Computed values

Within r²SCANh, tetragonal Sn16ZnMg15P32 [I-4] is found to have a calculated VBM–CBM gap of 2.2 eV.
Within HSE06, orthorhombic ReSn7Ag16Te8S16 [Fmm2] is found to have a calculated VBM–CBM gap of 0.8 eV.
Within optB88-vdW, monoclinic SbTeSe4 [P2/m] is found to have a density of 5.67 g/cc, an energy relative to the most stable decomposition products of 45 meV per atom and a density of states at the Fermi level of 0.39 per eV per atom.
orthorhombic molybdenum trioxide was studied in r²SCAN+D4, where its density equals 4.76 g/cc and its energy relative to the most stable decomposition products equals 26 meV per atom. As measured, it has a density of 4.696 g/cm³ (299 K).
a (121)-oriented tetragonal Ga3Ti2 surface [P4/m] was studied in r2SCAN, where its meta-GGA (r2SCAN) adsorption energy for *F equals -2.175 eV.
Interstitial helium in orthorhombic MoTi3C3 [Cmcm] was studied in r2SCAN, where its binding energy for single-He insertion equals -3.02 eV, its partial atomic volume of a single added He atom equals 4.4 Å³ and its change in total magnetization of the cell upon insertion of one He atom equals 0.00 μB.
Within the study of adsorption in HSE06 (starting from r²SCAN's structures), the (210) surface of NbIrSi [Pnma] is found to have an E_ads of CO (HSE06) of -2.048 eV.
Within r²SCAN+rVV10, the (100) surface of Ag2CdGeTe2Se2 [C2] is found to have an ionization energy of 5.1 eV.
monoclinic SnPb11Cs12Br24Cl12 [C2/m] was studied in HSEsol, where its net spin moment equals 0.0 μB/atom.
cubic Sn8TiHf7F48 [Fm-3m] was studied in r²SCAN0, where its density equals 3.91 g/cc and its energy relative to the most stable decomposition products equals 84 meV per atom.
Sc2OsIr [Fm-3m] was studied in r2SCAN, where its atomic volume equals 16 Å^3/atom.
trigonal Cd2BaCl6 [P-31m] was studied in r²SCAN+rVV10, where its atomic volume equals 29 Å^3/atom.
orthorhombic Al2W3Sc2Si2 [Pnma] was studied in r2SCAN, where its formation enthalpy equals -0.4 eV atom⁻¹.
BaBi2Ta2O9 [I4/mmm] was studied in HSE06, where its calculated VBM–CBM gap equals 3.5 eV.
NaUCl6 [P-31c] was studied in r²SCAN+rVV10, where its sliding energy barrier equals 1.09 meV Å⁻² and its interlayer sliding barrier (at the harder gap if there are two) equals 1.09 meV Å⁻².
Within r²SCAN+rVV10, monoclinic ErOHSe [P21/m] (remark: 4f moments left out) is found to have a net spin moment of 0.0 μB/atom.
tetragonal SrTe2 [I4/mcm] was studied in r²SCAN+rVV10, where its density equals 5.51 g/cc, its energy relative to the most stable decomposition products equals 13 meV per atom and its cohesive energy per atom equals 3.66 eV atom⁻¹.
a (10-14)-oriented rhombohedral PrKO2 surface [R-3m] was studied in r2SCAN (remark: 4f levels left out), where its ionization energy equals 3.9 eV.
monoclinic SnHf3O8 [P2] was studied in r²SCAN+rVV10, where its flatness of the Wulff construction equals 1.11, its proportion of the equilibrium particle surface occupied by the dominant facet type equals 32 % and its particle sphericity from the Wulff construction equals 0.93.
triclinic TaSn14AlCa16O48 [P-1] (without spin polarization) was studied in r²SCANh, where its formation enthalpy equals -2.6 eV atom⁻¹.
tetragonal Co3Fe13 [P4/mmm] was studied in r2SCAN, where its density equals 8.15 g/cc, its energy relative to the most stable decomposition products equals 7 meV per atom, its cohesive energy per atom equals 4.77 eV atom⁻¹ and its density of states at the Fermi level equals 0.45 per eV per atom.
Within r²SCAN+rVV10, monoclinic carbon tetrafluoride [C2/c] is found to have a self-trapped hole level depth of 3.99 eV and a hole self-trapping energy of 1.058 eV.
a (10-10)-oriented wurtzite cadmium selenide surface was studied in DD-RSH-CAM, as a correction to r²SCAN, where its EA (DD-RSH-CAM) equals 4.56 eV and its ionisation energy of the most stable surface (DD-RSH-CAM) equals 6.62 eV. When CdSe (wurtzite, P63mc) is measured, the electron affinity is 4.95 eV (300 K) and the ionisation energy is 6.62 eV (photothreshold).
rhombohedral NaSbSe2 [R-3m] was studied in r2SCAN, where its calculated VBM–CBM gap equals 0.9 eV. In experiments on NaSbSe2 (Fm-3m), the band gap is 1.3 eV (298 K, approximate).
a (10-10)-oriented rhombohedral MoLa6O12 surface [R-3] was studied in r2SCAN, where its specific surface energy equals 0.8 J m-2.
Within r²SCAN+rVV10, a neutral scandium vacancy in tetragonal ScBiSe [P4/nmm] is found to have a vacancy-induced change in total magnetic moment of 0.00 μB.
Within r²SCAN+rVV10, orthorhombic As4Te3S3 [Pmc21] is found to have an atomic volume of 25 Å^3/atom.
Within r2SCAN, a (001)-oriented orthorhombic BiInTi6 surface [Amm2] (remark: on the Bi side of (001), next to Ti) is found to have a r2SCAN activation energy for dissociation of adsorbed CO2 of 0.17 eV and a r²SCAN co-adsorption energy of adjacent CO2 fragments of -3.62 eV.
triclinic Mo7RuSe16 [P1] (without spin polarization) was studied in r²SCAN+rVV10, where its density equals 6.82 g/cc and its cohesive energy per atom equals 4.49 eV atom⁻¹.
Within HSE06, Pr3UO7 [Cmcm] is found to have a density of 7.39 g/cc and an energy relative to the most stable decomposition products of -39 meV per atom.
B1 indium monoselenide was studied in r2SCAN, where its bulk modulus equals 58 GPa. As measured, it has a bulk modulus of 51.2 GPa (rock-salt, high-pressure phase, extrapolated to zero pressure, powder XRD).
Within r2SCAN, Pu2Al3Si4 [Cmce] is found to have a maximum local moment m_max of 4.97 μB, a μ0M of 0.77 T, an abs((N_↑ − N_↓)/(N_↑ + N_↓)) at EF of 71 % and an energy gain of the FM state over the most stable alternative spin configuration of 22 meV per magnetic atom.